Simulation summary

| compound | symmetry | theory | bulk modulus K [GPa] |
|---|---|---|---|
| ZnLuNO | P4/mmm | GGA-PBEsol | 173 |
| VZr5C6 | P-3m1 | GGA-PBEsol | 246 |